Computed values

amorphous In-Ga-Zn oxide (In:Ga:Zn = 4:2:3), In atom (bonded to 5 O; 3.67 Å from the defect) at an O vacancy with one H 3.5 Å away (charge -1; as H on metal; the missing O was bonded to 3 In and 1 Zn; the metals nearest to the vacant site are In at 1.9 Å, In at 2.2 Å, In at 2.2 Å, In at 2.4 Å and Zn at 2.9 Å) by LAK on r2SCAN geometries (remark: such values missed their lab check, which had only other elements; a learned potential made the glass; it may ionize in a larger cell; metals trap two of the electrons, and in HSE06 such forms are almost never as stable as charge +1) => ¹¹⁵In quadrupolar coupling constant C_Q -79 MHz
amorphous oxide with a metal composition of In:Ga:Zn = 1:1:2, In atom (bonded to 5 O; 2.66 Å from the defect) at interstitial H (charge +1; as a hydroxyl; nearest metals Ga at 2.5 Å, In at 2.7 Å, Zn at 2.7 Å, Zn at 2.7 Å and Zn at 2.9 Å) by LAK on r2SCAN geometries (remark: such values missed their lab check, which had only other elements; a learned potential made the glass) => ¹¹⁵In quadrupolar coupling constant C_Q 244 MHz
amorphous oxide with a metal composition of In:Ga:Zn = 10:1:1, In atom (bonded to 5 O; 3.16 Å from the defect) at an O vacancy holding two H (charge 0; as two H on metals; the missing O was bonded to 2 In and 1 Ga; nearest metals In at 1.8 Å, In at 2.1 Å, Ga at 2.9 Å, In at 3.2 Å and In at 3.5 Å) by HSE06 on r2SCAN geometries (remark: such values missed their lab check, which had only other elements; a learned potential made the glass) => ¹¹⁵In quadrupolar coupling constant C_Q -232 MHz
non-crystalline In-Ga oxide of metal composition In:Ga = 3:1, In atom (bonded to 6 O at 2.13 to 2.33 Å) (the lower in coupling of 2 such), defect-free, quenched sample 6 by r2SCAN with semicore states (remark: such values missed their lab check, which had only other elements; a learned potential made the glass) => ¹¹⁵In quadrupolar coupling constant C_Q -179 MHz
non-crystalline In-Zn oxide of metal composition In:Zn = 2:1, In atom (bonded to 6 O; 2.81 Å from the defect) at an O vacancy holding two H (charge 0; as two H on metals; the missing O was bonded to 4 In; nearest metals In at 1.9 Å, In at 2.1 Å, In at 2.4 Å, In at 2.6 Å and In at 3.4 Å) by LAK on r2SCAN geometries (remark: such values missed their lab check, which had only other elements; a learned potential made the glass) => ¹¹⁵In quadrupolar coupling constant C_Q 134 MHz
amorphous oxide with a metal composition of In:Ga:Zn = 4:1:1, In atom (bonded to 6 O; 3.24 Å from the defect) at interstitial H (charge +1; as a hydroxyl; nearest metals Ga at 2.7 Å, In at 2.7 Å, In at 2.8 Å, In at 2.9 Å and In at 3.0 Å) by LAK on r2SCAN geometries (remark: such values missed their lab check, which had only other elements; a learned potential made the glass; includes a lasting rearrangement of the glass; the sign means little, as η is near 1) => ¹¹⁵In quadrupolar coupling constant C_Q -212 MHz
non-crystalline In-Zn oxide of metal composition In:Zn = 1:1, In atom (bonded to 6 O; 3.99 Å from the defect) at interstitial H (charge -1; as a hydroxyl; nearest metals Zn at 2.5 Å, Zn at 2.5 Å, In at 2.6 Å, In at 2.9 Å and In at 3.1 Å) by HSE06 on r2SCAN geometries (remark: such values missed their lab check, which had only other elements; a learned potential made the glass; it may ionize in a larger cell; metals trap two of the electrons, and in HSE06 such forms are almost never as stable as charge +1; includes a lasting rearrangement of the glass) => ¹¹⁵In quadrupolar coupling constant C_Q 221 MHz
amorphous In-Ga-Zn oxide (In:Ga:Zn = 3:2:1), In atom (bonded to 5 O; 3.22 Å from the defect) at interstitial H (charge +1; as a hydroxyl; nearest metals Ga at 2.3 Å, Zn at 2.5 Å, Ga at 2.7 Å, In at 2.7 Å and Ga at 3.0 Å) by HSE06 on r2SCAN geometries (remark: such values missed their lab check, which had only other elements; a learned potential made the glass) => ¹¹⁵In quadrupolar coupling constant C_Q -165 MHz
amorphous InGaZnO₄ generated with a cooling rate of 3 K/ps, In atom (bonded to 6 O; 3.51 Å from the defect) at an O vacancy with one H 3.4 Å away (charge -1; as H on metal; the missing O was bonded to 2 Ga and 2 Zn; the metals nearest to the vacant site are Zn at 1.3 Å, Zn at 1.6 Å, Ga at 2.3 Å, In at 2.8 Å and Ga at 3.2 Å) by r2SCAN (remark: such values missed their lab check, which had only other elements; a learned potential made the glass; it may ionize in a larger cell; metals trap two of the electrons, and in HSE06 such forms are almost never as stable as charge +1) => ¹¹⁵In quadrupolar coupling constant C_Q -226 MHz, quadrupolar asymmetry parameter η_Q 0.72
amorphous In-Ga-Zn oxide (In:Ga:Zn = 2:3:1), In atom (bonded to 6 O; 3.36 Å from the defect) at an O vacancy holding one H (charge -1; as H on metal; the missing O was bonded to 1 In, 1 Ga and 2 Zn; nearest metals Zn at 1.8 Å, Zn at 1.9 Å, Ga at 2.1 Å, In at 2.4 Å and In at 3.4 Å) by HSE06 on r2SCAN geometries (remark: such values missed their lab check, which had only other elements; a learned potential made the glass; metals trap two of the electrons, and in HSE06 such forms are almost never as stable as charge +1) => ¹¹⁵In quadrupolar coupling constant C_Q 183 MHz
amorphous In-Ga oxide (In:Ga = 1:2), In atom (bonded to 5 O; 3.25 Å from the defect) at interstitial H (charge -1; as H on metal; nearest metals Ga at 1.7 Å, In at 1.9 Å, Ga at 3.1 Å, Ga at 3.2 Å and In at 3.2 Å) by HSE06 on r2SCAN geometries (remark: such values missed their lab check, which had only other elements; a learned potential made the glass; usually not the lowest form at this charge; includes a lasting rearrangement of the glass) => ¹¹⁵In quadrupolar coupling constant C_Q -150 MHz
non-crystalline In-Zn oxide of metal composition In:Zn = 5:1, In atom (bonded to 5 O at 2.10 to 2.21 Å), defect-free, quenched sample 6 by r2SCAN with semicore states (remark: such values missed their lab check, which had only other elements; a learned potential made the glass) => ¹¹⁵In quadrupolar coupling constant C_Q 150 MHz